Calculated properties

HISS predicts that an O vacancy with Mg in place of Hf beside it near the interface of amorphous HfO2 on amorphous SiO2 (depth in a-HfO₂ = 0.3 Å, relative to interface 1) (remark: one site in one model; a lower structure may be missing; a hybrid's energy for a metal is a doubtful reference; not checked against measurements) has a passivation reaction energy (negative if exothermic) exchanging atoms with hcp Mg and hcp Hf (Fermi level at mid-gap of amorphous HfO2) of 1.70 eV.